DFT results

Q: What does r2SCAN give for the (10-11) surface of Fe2Ir3 [R-3m] (4.6 Å film)?
A: The net moment is 1.52 μB/atom.

Task: estimate the SOGGA result for a (0001) slab of Nb2V3Mo2 [R-3m] (6.2 Å film).
Answer: net moment 0.67 μB/atom

Task: estimate the PBEsol result for a (10-11) slab of CoNi4 [R-3m] (6.3 Å film).
Answer: net moment 0.91 μB/atom

Task: estimate the PBEsol+SOC result for the (100) surface of PtNi4Cu4 [I4/mmm] (3.8 Å film).
Answer: net moment 0.36 μB/atom

Task: estimate the PBEsol+U result for the (100) surface of H2MnOCl2 [Pnma] (13.3 Å film).
Answer: net moment 0.83 μB/atom

Task: estimate the r2SCAN result for a (10-10) slab of Fe2PtNi [R-3m] (5.3 Å film).
Answer: net moment 1.86 μB/atom

Task: estimate the HSE06 result for a (100) slab of FePdNi [I4mm] (3.9 Å film).
Answer: net moment 1.54 μB/atom

Task: estimate the HSE06 result for a thin film exposing the (0001) face of Mn2Bi3 (about 9 Å thick, with Cr for the outermost Mn).
Answer: net moment 1.51 μB/atom

Task: estimate the r2SCAN result for HfZr7V6Fe6W4 [R3m].
Answer: net moment 0.36 μB/atom

Q: What does HSE12 give for Y3Fe4Ga4 [I-43m]?
A: The net moment is 0.98 μB/atom.

Task: estimate the optPBE-vdW result for GdRhSi [Pnma].
Answer: net moment 2.37 μB/atom

Q: What does PBEsol give for CeTiGe [I4/mmm]?
A: The net moment is 0.34 μB/atom.

Task: estimate the PBEsol result for the (110) surface of Co2Pt3 [I4/mmm] (3.8 Å film).
Answer: net moment 1.09 μB/atom

Task: estimate the HISS result for CoAs2O6 [P-31m] (remark: not the ground state).
Answer: net moment 0.33 μB/atom

Q: What does r2SCAN give for CaMnFeGe2 [I-4m2]?
A: The net moment is 0.81 μB/atom.

Task: estimate the HSE06 result for a (001) slab of Ta2TiO6 [P4_2/mnm] (17.8 Å film).
Answer: net moment 0.11 μB/atom

Task: estimate the PBEsol result for a thin film exposing the (101) face of Ti3MoCo2 (about 9 Å thick ({310} on the underlying cubic axes), with Rh for the outermost Co).
Answer: net moment 0.16 μB/atom

Task: estimate the MS1 result for GdNi4As2 [P4_2/mnm].
Answer: net moment 1.07 μB/atom

Task: estimate the vdW-DF-C09 result for Ti2Cu3Ga [P2/m].
Answer: net moment 0.24 μB/atom

Task: estimate the PBEsol result for a (110) slab of Ba2EuReO6 [Fm-3m] (6.0 Å film) (remark: not the ground state).
Answer: net moment 0.80 μB/atom

Task: estimate the r2SCAN result for a (110) film of TiRh2Al3 (about 8 Å thick (on the ordered crystal's own axes), with Ru for the outermost Al) (remark: doubtful).
Answer: net moment 0.31 μB/atom

Task: estimate the v2-sregTM result for V12Ga2NiPd [Fm-3].
Answer: net moment 0.20 μB/atom

Task: estimate the r²SCAN+rVV10 result for a (11-20) slab of TaCrGaC [P-3m1] (4.5 Å film) (remark: doubtful: the cell's symmetry or starting geometry may have kept it from a lower structure).
Answer: net moment 0.19 μB/atom

Q: What does r2SCAN give for a thin film exposing the (110) face of CrTi2Te4 (about 7 Å thick (on the ordered crystal's own axes), with S for the outermost Te)?
A: The net moment is 0.86 μB/atom.

Q: What does WC give for a (110) slab of SrFe2ZrO6 [Pmn2_1] (8.8 Å film) (remark: not the ground state)?
A: The net moment is 0.80 μB/atom.

Q: What does PBEsol+SOC give for a (100) slab of LaRuFeSi2 [I-4m2] (4.1 Å film)?
A: The net moment is 0.27 μB/atom.

Task: estimate the PBEsol+SOC result for a (110) slab of B2 SmTl (5.5 Å film).
Answer: net moment 3.03 μB/atom

Q: What does GAM give for Fe6Cr2MoMn3 [Immm] (remark: doubtful)?
A: The net moment is 1.40 μB/atom.

Q: What does HSEsol give for a (111) slab of RhNi3 [Pm-3m] (8.2 Å film) (remark: doubtful: the run may have ended in a false, metastable or unconverged electronic or spin state)?
A: The net moment is 0.96 μB/atom.

Q: What does HSE12s give for a (11-20) slab of GdGa2 [P6/mmm] (4.2 Å film)?
A: The net moment is 2.53 μB/atom.

Task: estimate the PBEsol result for the (010) surface of CrZrTaC3 [Imm2] (8.9 Å film).
Answer: net moment 0.23 μB/atom

Q: What does HSE06 give for a (100) slab of Ni4Cu5 [I4/mmm] (11.2 Å film) (remark: doubtful: the cells may be in different spin or electronic states, so their differences needn't come from the stated change)?
A: The net moment is 0.38 μB/atom.